CaMg₃Au₂ in Pmc2₁ | r2SCAN meta-GGA | reflectance at a wavelength of 450 nm: 70 % | reflectance at a wavelength of 550 nm: 70 % | reflectance at a wavelength of 633 nm: 72 % | reflectance at a wavelength of 650 nm: 72 %
La₃Ir₇Ga₂ in R3̄m | r2SCAN meta-GGA | reflectance at a wavelength of 450 nm: 57 % | reflectance at a wavelength of 550 nm: 62 % | reflectance at a wavelength of 633 nm: 65 % | reflectance at a wavelength of 650 nm: 65 %
YbNi₂B₂C (ytterbium nickel borocarbide) in I4/mmm | r2SCAN meta-GGA | reflectance at a wavelength of 450 nm: 53 % | reflectance at a wavelength of 550 nm: 53 % | reflectance at a wavelength of 633 nm: 56 % | reflectance at a wavelength of 650 nm: 57 %
SrRhPtGa2 in P4/nmm | r2SCAN meta-GGA | reflectance at a wavelength of 450 nm: 53 % | reflectance at a wavelength of 550 nm: 63 % | reflectance at a wavelength of 633 nm: 64 % | reflectance at a wavelength of 650 nm: 64 %
ordered Ba₀.₅Ca₀.₅Ag₂ in P6/mmm | r2SCAN meta-GGA | reflectance at a wavelength of 450 nm: 63 % | reflectance at a wavelength of 550 nm: 63 % | reflectance at a wavelength of 633 nm: 64 % | reflectance at a wavelength of 650 nm: 64 %
AgGa₃Al₂ in C2/m | r2SCAN meta-GGA | reflectance at a wavelength of 450 nm: 87 % | reflectance at a wavelength of 550 nm: 86 % | reflectance at a wavelength of 633 nm: 87 % | reflectance at a wavelength of 650 nm: 87 %
Y4Ga5Si2 in P2/m | r2SCAN meta-GGA | reflectance at a wavelength of 450 nm: 51 % | reflectance at a wavelength of 550 nm: 49 % | reflectance at a wavelength of 633 nm: 51 % | reflectance at a wavelength of 650 nm: 51 %
Ag₂Au₅Sb in Cmmm | r2SCAN meta-GGA | reflectance at a wavelength of 450 nm: 59 % | reflectance at a wavelength of 550 nm: 69 % | reflectance at a wavelength of 633 nm: 74 % | reflectance at a wavelength of 650 nm: 75 %
La₄PdGa₁₂ in Im3̄m | r2SCAN meta-GGA | reflectance at a wavelength of 450 nm: 64 % | reflectance at a wavelength of 550 nm: 70 % | reflectance at a wavelength of 633 nm: 67 % | reflectance at a wavelength of 650 nm: 67 %
HfZrPt₄Al₂ in P6̄m2 | r2SCAN meta-GGA | reflectance at a wavelength of 450 nm: 47 % | reflectance at a wavelength of 550 nm: 35 % | reflectance at a wavelength of 633 nm: 38 % | reflectance at a wavelength of 650 nm: 40 %
LaPd₂ in P6/mmm | r2SCAN meta-GGA | reflectance at a wavelength of 450 nm: 51 % | reflectance at a wavelength of 550 nm: 54 % | reflectance at a wavelength of 633 nm: 48 % | reflectance at a wavelength of 650 nm: 48 %
TiNbSnB in P-6m2 | r2SCAN meta-GGA | reflectance at a wavelength of 450 nm: 51 % | reflectance at a wavelength of 550 nm: 50 % | reflectance at a wavelength of 633 nm: 48 % | reflectance at a wavelength of 650 nm: 47 %
Ta₅Zn in Cmmm | r2SCAN meta-GGA | reflectance at a wavelength of 450 nm: 52 % | reflectance at a wavelength of 550 nm: 59 % | reflectance at a wavelength of 633 nm: 61 % | reflectance at a wavelength of 650 nm: 61 %
La3MgPd8 in R3m | r2SCAN meta-GGA | reflectance at a wavelength of 450 nm: 50 % | reflectance at a wavelength of 550 nm: 49 % | reflectance at a wavelength of 633 nm: 54 % | reflectance at a wavelength of 650 nm: 56 %
LaAg₄In₈ in I4/mmm | r2SCAN meta-GGA | reflectance at a wavelength of 450 nm: 72 % | reflectance at a wavelength of 550 nm: 72 % | reflectance at a wavelength of 633 nm: 73 % | reflectance at a wavelength of 650 nm: 73 %
GdNi in Cmcm | r2SCAN meta-GGA | reflectance at a wavelength of 450 nm: 53 % | reflectance at a wavelength of 550 nm: 55 % | reflectance at a wavelength of 633 nm: 57 % | reflectance at a wavelength of 650 nm: 57 %
Ca₅MgNi₄ in C2/m | r2SCAN meta-GGA | reflectance at a wavelength of 450 nm: 52 % | reflectance at a wavelength of 550 nm: 49 % | reflectance at a wavelength of 633 nm: 54 % | reflectance at a wavelength of 650 nm: 54 %
Pd₈BBi₂ in C2/m | r2SCAN meta-GGA | reflectance at a wavelength of 450 nm: 50 % | reflectance at a wavelength of 550 nm: 52 % | reflectance at a wavelength of 633 nm: 57 % | reflectance at a wavelength of 650 nm: 58 %
TaV₅S₂ in Immm | r2SCAN meta-GGA | reflectance at a wavelength of 450 nm: 56 % | reflectance at a wavelength of 550 nm: 55 % | reflectance at a wavelength of 633 nm: 54 % | reflectance at a wavelength of 650 nm: 54 %
MgIrGa in I4mm | r2SCAN meta-GGA | reflectance at a wavelength of 450 nm: 45 % | reflectance at a wavelength of 550 nm: 46 % | reflectance at a wavelength of 633 nm: 49 % | reflectance at a wavelength of 650 nm: 49 %
CuAuSb in F4̄3m | r2SCAN meta-GGA | reflectance at a wavelength of 450 nm: 75 % | reflectance at a wavelength of 550 nm: 71 % | reflectance at a wavelength of 633 nm: 56 % | reflectance at a wavelength of 650 nm: 53 %
Ba₂InHfO₆ in Fm3̄m | r2SCAN meta-GGA | reflectance at a wavelength of 450 nm: 7 % | reflectance at a wavelength of 550 nm: 4 % | reflectance at a wavelength of 633 nm: 3 % | reflectance at a wavelength of 650 nm: 2 %
Fe₂IrAl in F4̄3m | r2SCAN meta-GGA | reflectance at a wavelength of 450 nm: 46 % | reflectance at a wavelength of 550 nm: 60 % | reflectance at a wavelength of 633 nm: 62 % | reflectance at a wavelength of 650 nm: 62 %
CaSc₄S₆ in Cmcm | r2SCAN meta-GGA | reflectance at a wavelength of 450 nm: 23 % | reflectance at a wavelength of 550 nm: 14 % | reflectance at a wavelength of 633 nm: 9 % | reflectance at a wavelength of 650 nm: 8 %
YNi5Ga7 in Imm2 | r2SCAN meta-GGA | reflectance at a wavelength of 450 nm: 48 % | reflectance at a wavelength of 550 nm: 48 % | reflectance at a wavelength of 633 nm: 48 % | reflectance at a wavelength of 650 nm: 50 %
SrAuZn₂Si in Imm2 | r2SCAN meta-GGA | reflectance at a wavelength of 450 nm: 53 % | reflectance at a wavelength of 550 nm: 55 % | reflectance at a wavelength of 633 nm: 58 % | reflectance at a wavelength of 650 nm: 58 %
Ni2PdSi4 in R-3m | r2SCAN meta-GGA | reflectance at a wavelength of 450 nm: 46 % | reflectance at a wavelength of 550 nm: 47 % | reflectance at a wavelength of 633 nm: 50 % | reflectance at a wavelength of 650 nm: 51 %
Sc₄MgCu₃ in Pmmm | r2SCAN meta-GGA | reflectance at a wavelength of 450 nm: 40 % | reflectance at a wavelength of 550 nm: 44 % | reflectance at a wavelength of 633 nm: 48 % | reflectance at a wavelength of 650 nm: 48 %
La₂Ni₄ZnP₃ in P4̄m2 | r2SCAN meta-GGA | reflectance at a wavelength of 450 nm: 44 % | reflectance at a wavelength of 550 nm: 42 % | reflectance at a wavelength of 633 nm: 44 % | reflectance at a wavelength of 650 nm: 46 %
AgAl₇ in Fmmm | r2SCAN meta-GGA | reflectance at a wavelength of 450 nm: 85 % | reflectance at a wavelength of 550 nm: 84 % | reflectance at a wavelength of 633 nm: 82 % | reflectance at a wavelength of 650 nm: 81 %
HfPd₃ in Pm3̄m | r2SCAN meta-GGA | reflectance at a wavelength of 450 nm: 63 % | reflectance at a wavelength of 550 nm: 61 % | reflectance at a wavelength of 633 nm: 56 % | reflectance at a wavelength of 650 nm: 55 %
Ca₄Ag₃Sn in Pmm2 | r2SCAN meta-GGA | reflectance at a wavelength of 450 nm: 58 % | reflectance at a wavelength of 550 nm: 60 % | reflectance at a wavelength of 633 nm: 62 % | reflectance at a wavelength of 650 nm: 62 %